Simulation summary

amorphous InGaZnO4 (cooled at 270 K/ps), O atom (bonded to 2 In, 1 Ga and 1 Zn; 3.45 Å from the defect) at an O vacancy (charge +2; the missing O was bonded to 2 In and 2 Zn; nearest metals Zn at 1.6 Å, Zn at 1.9 Å, In at 2.5 Å, In at 2.6 Å and Ga at 3.0 Å) | r2SCAN (remark: such values missed their lab check; a learned potential made the glass; includes a lasting rearrangement of the glass) | ¹⁷O quadrupolar coupling constant C_Q 2.71 MHz | EFG tensor asymmetry 0.37